Calculated properties

Q: What does PET-OMAD-S (machine-learned potential) give for α-gallium oxide (+1% biaxial strain in (0001), no Poisson relaxation)?
A: The ΔE vs. the undeformed cell is 3.191 meV atom⁻¹ and the mean in-plane normal stress in the tension-positive convention is 5.146 GPa.

Q: What does MACE-MPA-0 (machine-learned potential) give for ScBi₂GaO₆ [R3] (uniaxial [0001] strain of -1.5%, laterally clamped)?
A: The ΔE vs. the undeformed cell is 1.302 meV atom⁻¹ and the tension-positive uniaxial stress is -2.045 GPa.

Task: estimate the rigid-ion Morse (force field) result for Mg₃Zn₅O₈ [Pm] (under uniaxial strain of -1% in the [001] direction).
Answer: ΔE vs. the undeformed cell 0.375 meV atom⁻¹ and tension-positive uniaxial stress -1.012 GPa

Task: estimate the PET-OMAD-S+D3(BJ) (machine-learned potential) result for In₅Al₃N₄P₄ [P3m1] (biaxial ε_∥ = +2%, (0001) plane).
Answer: ΔE vs. the undeformed cell 6.680 meV atom⁻¹ and mean in-plane normal stress in the tension-positive convention 2.957 GPa

Task: estimate the PET-MAD-S 1.6 (machine-learned potential) result for Hf₂Ti₃N₅ [C2/m] (biaxial ε_∥ = +2%, (001) plane).
Answer: ΔE vs. the undeformed cell 12.27 meV atom⁻¹ and mean in-plane normal stress in the tension-positive convention 9.161 GPa

Q: What does PET-MAD-S 1.6 (machine-learned potential) give for SnGeSi₂O₈ [P1] (biaxial ε_∥ = +0.5%, (001) plane)?
A: The ΔE vs. the undeformed cell is 0.081 meV atom⁻¹ and the mean in-plane normal stress in the tension-positive convention is 0.172 GPa.

Q: What does MACE-MPA-0 (machine-learned potential) give for Sn3SiO8 [Cmmm] (+1% biaxial strain in the (100) plane)?
A: The ΔE vs. the undeformed cell is 3.111 meV atom⁻¹ and the mean in-plane normal stress in the tension-positive convention is 4.337 GPa.

Task: estimate the optB88-vdW result for Sn₃S₂Se₄ [C2/m] (biaxial ε_∥ = +1%, (100) plane).
Answer: ΔE vs. the undeformed cell 1.065 meV atom⁻¹ and mean in-plane normal stress in the tension-positive convention 0.627 GPa